vdW-DF-C09 run on LuSBr in Pmmn, As substituting for S, 1 in 8 (remark: doubtful: it includes the strain energy of another functional's geometry) finished: substitution energy = 3.54 eV
TPSS run on ZrPtSi in Pnma, In substituting for Si, 1 in 8 (remark: doubtful: it includes the strain energy of another functional's geometry) finished: substitution energy = 2.27 eV
MS1 run on MgRh2Pt in P4/mmm, Pd substituting for Rh, 1 in 16 (remark: doubtful: it includes the strain energy of another functional's geometry) finished: substitution energy = -0.28 eV
PBEsol run on MgZn4Te5 in I-4m2, Al substituting for Zn (site 1 of 2), 1 in 12 finished: substitution energy = 1.27 eV
PBEsol run on LaCuIn in P31m, Ga substituting for In, 1 in 9 finished: substitution energy = 0.00 eV
r2SCAN run on CuBi, Ge substituting for Bi (11-fold site) in a sheet, 1 in 16 (remark: doubtful) finished: substitution energy = 0.48 eV
HSE06 run on eulytine (bismuth orthosilicate), Re substituting for Bi, 1 in 8 (remark: doubtful) finished: substitution energy = 3.14 eV
GAM run on Cd7ZnTe8 in P3m1, As substituting for Te (site 3 of 8), 1 in 24 (remark: doubtful: it includes the strain energy of another functional's geometry) finished: substitution energy = 1.65 eV